{"formula": "Y5PtS4", "sg": "I4/mmm", "case": "(100) surface plane, 7.8 Å film", "xc": "vdW-DF-cx", "remark": "doubtful: it includes the strain energy of another functional's geometry", "surface energy [J/m2]": 1.48}